First-principles data

crystal; system; functional; remark; result
amine-functionalized monoclinic HfO2(001) bearing 3.8 bridging NH2 and 3.8 bridging OH groups per square nanometer; "S atom (bonded to 2 H, and to Hf of the surface; donating an H bond to O) of intact adsorbed H2S, coverage = 0.95/nm2"; PBEsol ΔSCF on r2SCAN+rVV10 geometries; "not checked against measurements; the surface is metastable, as it has a lower form"; S 2p3/2 XPS peak shift in binding energy, referenced to S with 2 bonded H neighbours in H2S vapour -1.83 eV
bare W(110) surface; S atom (bonded to 3 O and C) of intact adsorbed MeSO3H, coverage = 0.88/nm2; PBEsol ΔSCF on r2SCAN+rVV10 geometries; "not checked against measurements; at best metastable, as a reacted form is lower"; core-level S 2p3/2 binding-energy shift (relative to S bonded to 3 O and C in gaseous MeSO3H, after adding the adsorbate-free surface's work function) -1.19 eV
bare 4H-SiC(11-20); "S atom (in SH; bonded to H, and to Si of the surface) of reacted H2S (split into SH (on Si) and H (on C)), coverage = 0.93/nm2"; PBEsol ΔSCF on r2SCAN+rVV10 geometries; "not checked against measurements; other products may be lower"; S 2p3/2 XPS peak shift in binding energy, referenced to S with 2 bonded H neighbours in H2S vapour -3.03 eV
silanol-terminated SiO2 (α-cristobalite, (101) face) with 4.9 single ≡Si–OH sites per nm²; "S atom (in CoHS; bonded to H and Co; accepting an H bond from O) of the adsorbed product of the step O-Co(C5H5)* + H2S → O-Co(SH)* + CpH (earlier: CoCp2 binds at O-H and loses Cp as CpH), coverage = 0.61/nm2"; HSE06 ΔSCF on r2SCAN+rVV10 geometries; "not checked against measurements; the product may have lower forms"; S 2p3/2 XPS peak shift in binding energy, referenced to S with 2 bonded H neighbours in H2S vapour -2.31 eV
bare Co(0001) surface; S atom (bonded to 3 O and C) of intact adsorbed MeSO3H, coverage = 1.19/nm2; r2SCAN ΔSCF on r2SCAN+rVV10 geometries; "not checked against measurements; at best metastable, as a reacted form is lower"; "core-level S 2p3/2 binding-energy shift (relative to S bonded to 3 O and C in gaseous MeSO3H, after adding the adsorbate-free surface's work function) -1.37 eV; initial-state part of the S 2p3/2 shift (relative to S bonded to 3 O and C in gaseous MeSO3H, after adding the adsorbate-free surface's work function) 0.83 eV; final-state (screening) part of the S 2p3/2 shift (relative to S bonded to 3 O and C in gaseous MeSO3H, after adding the adsorbate-free surface's work function) -2.20 eV"
bare TiO2 anatase (101) surface; "S atom (bonded to 2 H, and to Ti of the surface; donating 2 H bonds to O) of intact adsorbed H2S, coverage = 0.86/nm2"; PBEsol ΔSCF on r2SCAN+rVV10 geometries; not checked against measurements; S 2p3/2 XPS peak shift in binding energy, referenced to S with 2 bonded H neighbours in H2S vapour -1.02 eV
gaseous tert-butanethiol (tBuSH); S atom (bonded to H and C), gas phase, single molecule; all-electron r2SCAN ΔSCF on r2SCAN+rVV10 geometries; -; S 2p3/2 XPS peak shift in binding energy, referenced to S with 2 bonded H neighbours in H2S vapour -1.44 eV